Simulation summary

We ran r2SCAN+rVV10 on ordered K1.5Na0.5S (space group Ibam, orthorhombic) and found that its computed minimum vertical gap between the valence and conduction bands is 2.83 eV.
We ran HSE06 on KBi4F13 (space group I-4) and found that its computed minimum vertical gap between the valence and conduction bands is 6.81 eV, its computed band gap including spin-orbit coupling is 5.81 eV and its computed direct band gap with SOC is 6.01 eV.
When YTiSbO6 (space group P312) is calculated with HSE06, the computed minimum vertical gap between the valence and conduction bands is 4.79 eV, the computed band gap including spin-orbit coupling is 4.64 eV and the computed direct band gap with SOC is 4.79 eV.
When ytterbium yttrium sulfide (YbY2S4) (space group I-42d, tetragonal) is calculated with HSE06, the computed minimum vertical gap between the valence and conduction bands is 1.74 eV, the computed band gap including spin-orbit coupling is 1.21 eV and the computed direct band gap with SOC is 1.21 eV.
We ran HSE06 on K2NdErSe4 (space group P2/m) (remark: 4f levels left out) and found that its computed minimum vertical gap between the valence and conduction bands is 2.63 eV.
When C30H32N2 (space group P-1, triclinic) is calculated with r2SCAN+rVV10, the computed minimum vertical gap between the valence and conduction bands is 3.72 eV.
When Cs2Na2ZnAs2 (space group R-3m) is calculated with HSE06, the computed minimum vertical gap between the valence and conduction bands is 1.33 eV and the computed band gap including spin-orbit coupling is 1.25 eV.
We ran HSE06 on Li5GeP3 (space group P2_1/c, monoclinic) and found that its computed minimum vertical gap between the valence and conduction bands is 1.94 eV and its computed band gap including spin-orbit coupling is 1.52 eV.